| Formula | Case | Functional | Remark | Quadrupole coupling C_Q of ¹⁷O [MHz] |
|---|---|---|---|---|
| amorphous InGaZnO4 with a low mass density of 4.75 g cm⁻³ | O atom (bonded to 1 In, 2 Ga and 1 Zn at 1.91 to 2.25 Å), sample 7, generated by quenching, no defect introduced | HSE06 on r²SCAN geometries | such values missed their lab check; a learned potential made the glass | -3.56 |